Simulation summary

| compound | symmetry | case | method | remark | result |
|---|---|---|---|---|---|
| sapphire (Al2O3) | - | Mg–Mg defect pair (Mg_Al–Mg_Al), in its lowest form at each charge | HSEsol | the supercell may bias an open shell's anisotropy; not checked against measurements | strain derivative of the formation energy in charge state 0 under tensile biaxial strain in the (001) plane -256 meV/%; lowest slope of formation energy vs. tensile strain among defect orientations, uniaxial stress along [100], charge 0 -113 meV/%; dE_f/dε for uniaxial stress ∥ [100] (ε > 0 in tension, q = 0, max. over orientations) -61 meV/% |
| CaF2 | Fm-3m | Na on Ca's site next to Na on Ca's site, in its lowest form at each charge | HSE | the spin is unsure; the supercell may bias an open shell's anisotropy; not checked against measurements | lowest (most negative or least positive) strain derivative of the formation energy among defect orientations, (001) biaxial tension, charge state +1, Fermi level at the valence band maximum -184 meV/%; max. slope of formation energy vs. (001) biaxial tensile strain across orientational variants of the defect, q = +1, EF = VBM -3 meV/%; strain sensitivity of the defect formation energy under [110] uniaxial tensile stress, signed minimum over orientations (q = +1, Fermi level at VBM) -62 meV/%; max ∂E_form/∂ε for [110] uniaxial stress, tension positive, maximum taken over orientations, charge state q = +1, εF = VBM 4 meV/% |
| Hf1 O4 Si1 | I41/amd, #141 | Ti–La defect pair (Ti_Hf–La_Hf), in its lowest form at each charge | DD-r2SCAN | the supercell may bias an open shell's anisotropy; not checked against measurements | strain derivative of the formation energy in charge state 0 under tensile biaxial strain in the (001) plane -195 meV/%; lowest slope of formation energy vs. tensile strain among defect orientations, uniaxial stress along [100], charge 0 -110 meV/%; dE_f/dε for uniaxial stress ∥ [100] (ε > 0 in tension, q = 0, max. over orientations) -75 meV/% |
| monoclinic Ga2O3 | - | Mg–Ge defect pair (Mg_Ga–Ge_Ga), in its lowest form at each charge | DD-r2SCAN | the supercell may bias an open shell's anisotropy; not checked against measurements | strain derivative of the defect formation energy, dE_f/dε, for biaxial tension in the (001) plane, q = +1, EF at the VBM -100 meV/%; slope of defect formation energy vs. tensile strain, uniaxial stress along [100], charge +1, Fermi level at the valence band edge -47 meV/% |
| low quartz (SiO2) | - | Hf–Hf defect pair (Hf_Si–Hf_Si), in its lowest form at each charge | DD-r2SCAN | the supercell may bias an open shell's anisotropy; depends on the cell's size; not checked against measurements | strain derivative of the defect formation energy, dE_f/dε, for biaxial tension in the (001) plane, q = +1, EF at the VBM -100 meV/%; strain sensitivity of the defect formation energy under [100] uniaxial tensile stress, signed minimum over orientations (q = +1, Fermi level at VBM) -81 meV/%; max ∂E_form/∂ε for [100] uniaxial stress, tension positive, maximum taken over orientations, charge state q = +1, εF = VBM 0 meV/% |
| monoclinic ZrO2 | P21/c | Mg on Zr's site next to Y on Zr's site, in its lowest form at each charge | r²SCAN | the supercell may bias an open shell's anisotropy; not checked against measurements | strain derivative of the formation energy in charge state 0 under tensile biaxial strain in the (001) plane -68 meV/%; formation energy change per unit tensile strain under [100] uniaxial stress, defect charge 0 -79 meV/% |
| monoclinic HfO2 | P21/c | La on Hf's site next to Ta on Hf's site, in its lowest form at each charge | DD-r2SCAN | the supercell may bias an open shell's anisotropy; not checked against measurements | strain derivative of the defect formation energy, dE_f/dε, for biaxial tension in the (001) plane, q = +1, EF at the VBM -153 meV/%; slope of defect formation energy vs. tensile strain, uniaxial stress along [100], charge +1, Fermi level at the valence band edge 10 meV/% |
| α-quartz GeO2 | P3121 | F on O's site next to F on O's site, in its lowest form at each charge | HSE | the pair may not be bound; not checked against measurements | strain derivative of the defect formation energy, dE_f/dε, for biaxial tension in the (001) plane, q = -2, EF at the VBM -58 meV/%; strain sensitivity of the defect formation energy under [100] uniaxial tensile stress, signed minimum over orientations (q = -2, Fermi level at VBM) -30 meV/%; max ∂E_form/∂ε for [100] uniaxial stress, tension positive, maximum taken over orientations, charge state q = -2, εF = VBM -17 meV/% |
| cubic Y2O3 | Ia-3 | Co on Y's site, in its lowest form at each charge | HSE | the supercell may bias an open shell's anisotropy; not checked against measurements | lowest (most negative or least positive) strain derivative of the formation energy among defect orientations, (001) biaxial tension, charge state -2, Fermi level at the valence band maximum -55 meV/%; max. slope of formation energy vs. (001) biaxial tensile strain across orientational variants of the defect, q = -2, EF = VBM -25 meV/%; strain sensitivity of the defect formation energy under [110] uniaxial tensile stress, signed minimum over orientations (q = -2, Fermi level at VBM) -45 meV/%; max ∂E_form/∂ε for [110] uniaxial stress, tension positive, maximum taken over orientations, charge state q = -2, εF = VBM 14 meV/% |
| rhombohedral perovskite LaAlO3 | - | Fe at the Al position (Fe_Al), in its lowest form at each charge | HSE | rough, as the host's stress is far from linear; the supercell may bias an open shell's anisotropy; not checked against measurements | strain derivative of the formation energy in charge state 0 under tensile biaxial strain in the (001) plane -144 meV/%; formation energy change per unit tensile strain under [100] uniaxial stress, defect charge 0 -32 meV/% |